Computed values

Crystal & Symmetry & System & Functional & Result \\
\hline
Mo4Cu3 & Fmmm & +1.2% uniaxial strain along [001] & DFT (PBEsol) & density of states within about 0.2 eV of the Fermi level 0.625 states/eV per atom; energy relative to the unstrained cell 0.882 meV/atom; uniaxial stress, positive in tension 1.539 GPa \\
Cu$_{5}$Pb & C2/m, monoclinic & - & r2SCAN meta-GGA & density of states within about 0.2 eV of the Fermi level 0.289 states/eV per atom \\